{"formula": "La2Ni8PtSi", "sg": "Immm", "xc": "HISS", "N(E) within ~0.4 eV of E_F [states/eV per atom]": 0.366}
{"formula": "Cs6Br5Cl", "sg": "P-62m", "xc": "PBEsol", "ε_s": 6.0}
{"formula": "TiAgAl5", "sg": "P4/mmm", "xc": "HSE06", "calculated band gap E_g [eV]": 0.00}
{"formula": "ScSbCr2O6", "sg": "R3", "xc": "HSE06", "remark": "not the ground state", "E_f [eV atom⁻¹]": -2.28}
{"formula": "Zr2CO", "sg": "P4/mmm", "xc": "r²SCAN-L", "N(E) within ~0.2 eV of E_F [states/eV per atom]": 0.378, "mean Fermi speed [10⁵ m/s]": 7.176}
{"formula": "TaAgNiCu", "sg": "I-4m2", "xc": "PBEsol", "in-plane ρ_0 × λ (⊥ c) [10⁻¹⁶ Ω m²]": 13.29, "out-of-plane (c-axis) ρλ product [10⁻¹⁶ Ω m²]": 15.60}
{"formula": "MgIn2SnO6", "sg": "R3", "case": "+1% uniaxial strain along [1-100]", "xc": "PBEsol", "volume per atom [Å³ per atom]": 12.0}
{"formula": "Cs2Sn2PSb", "sg": "P3m1", "xc": "r2SCAN", "volume per atom [Å³ per atom]": 37.9}
{"formula": "CsRbCdBe2O4", "sg": "Cm", "xc": "PBEsol", "lowest zone-center optical phonon frequency (negative if imaginary) [1/cm]": 50.56, "mean electronic dielectric constant ε_∞": 3.828, "orientationally averaged refractive index in the long-wavelength limit": 1.957}
{"formula": "NbPtCu4", "sg": "F-43m", "case": "-1.6% biaxial strain in the (110) plane", "xc": "MACE-MPA-0 (machine-learned potential)", "E(ε) − E(0) [meV per atom]": 7.000, "half-trace of the in-plane stress tensor (compression negative) [GPa]": -5.550}
{"formula": "SrPtAl2", "sg": "R-3m", "xc": "HISS", "calculated band gap E_g [eV]": 0.00}
{"formula": "Be2Sn2P3Bi", "sg": "C2", "xc": "LAK", "electron effective mass [m₀]": 0.49}